Simulation summary

LDA run on MgAg (R-3m), (10-10) surface, 6.0 Å film (remark: doubtful) finished: density of states within about 0.2 eV of the Fermi level = 0.430 states/eV per atom
rev-vdW-DF2 run on WMo5 (C2/m) finished: density of states within about 0.2 eV of the Fermi level = 0.583 states/eV per atom
r²SCAN+rVV10 run on HfZrSe2Te2 (#12), atomically thin sheet, layer count 1 (remark: doubtful) finished: density of states within about 0.2 eV of the Fermi level = 0.146 states/eV per atom
PBEsol run on CuSnO2 (#107), (100) facet, 3.8 Å slab finished: density of states within about 0.2 eV of the Fermi level = 0.221 states/eV per atom, largest spin moment on one atom = 0.000 μB
vdW-DF-cx run on Ni2InBi (#31) finished: density of states within about 0.2 eV of the Fermi level = 0.681 states/eV per atom
PBE run on ZrNiSi2 (#31), (010) facet, 17.2 Å slab finished: density of states within about 0.2 eV of the Fermi level = 0.448 states/eV per atom
LDA run on Si2CGe (#156), (11-20) facet, 8.7 Å slab finished: density of states within about 0.2 eV of the Fermi level = 0.180 states/eV per atom
PBEsol run on TaSi2 (Fddd) finished: density of states within about 0.2 eV of the Fermi level = 0.286 states/eV per atom
r²SCAN+rVV10 run on MoRuP (#189), (10-10) facet, 10.5 Å slab finished: density of states within about 0.2 eV of the Fermi level = 0.849 states/eV per atom
WC run on GaSb (#123) finished: density of states within about 0.2 eV of the Fermi level = 0.416 states/eV per atom
PBEsol run on rock salt YSb (#225), (001) facet, 15.3 Å slab finished: density of states within about 0.2 eV of the Fermi level = 0.145 states/eV per atom
PBEsol run on TiMoN2 (#187) finished: density of states within about 0.2 eV of the Fermi level = 0.600 states/eV per atom, mean Fermi velocity = 2.564 10⁵ m/s
PBE+D3(BJ) run on CdSnS3 (#160), atomically thin sheet, layer count 1 finished: density of states within about 0.2 eV of the Fermi level = 0.343 states/eV per atom
PBE run on La2Ni2In (#127) finished: density of states within about 0.2 eV of the Fermi level = 0.701 states/eV per atom
r2SCAN run on Ba2SrPt3Sb3 (#155), (10-10) facet, 4.5 Å slab (remark: doubtful) finished: density of states within about 0.2 eV of the Fermi level = 0.198 states/eV per atom
PBEsol run on MgAl4 (#12) finished: density of states within about 0.2 eV of the Fermi level = 0.388 states/eV per atom
PBE run on BaPb3 (#166), (0001) facet, 22.9 Å slab finished: density of states within about 0.2 eV of the Fermi level = 0.492 states/eV per atom
PBEsol run on CeNi2Ge2 (#139), (100) facet, 4.1 Å slab (remark: doubtful) finished: density of states within about 0.2 eV of the Fermi level = 1.810 states/eV per atom
PBE+SOC run on NaCl-type LaS, (001) facet, 8.7 Å slab finished: density of states within about 0.2 eV of the Fermi level = 0.431 states/eV per atom
r2SCAN run on Al2MnCu (#123), (110) facet, 7.9 Å slab finished: density of states within about 0.2 eV of the Fermi level = 0.408 states/eV per atom, spin polarisation near the Fermi level = -30.12 %, largest spin moment on one atom = 3.422 μB
r2SCAN run on AuLiGa (#216), (110) facet, 6.4 Å slab (remark: doubtful) finished: density of states within about 0.2 eV of the Fermi level = 0.329 states/eV per atom
PBE run on trigonal BaSi2 (P-3m1) finished: density of states within about 0.2 eV of the Fermi level = 0.382 states/eV per atom
r2SCAN run on BaNi2As2 (#12), (001) facet, 3.9 Å slab finished: density of states within about 0.2 eV of the Fermi level = 0.465 states/eV per atom
PBEsol run on MnFe5 (P2/m), (100) surface, 4.8 Å film finished: density of states within about 0.2 eV of the Fermi level = 1.039 states/eV per atom, spin polarisation near the Fermi level = -10.72 %, largest spin moment on one atom = 2.633 μB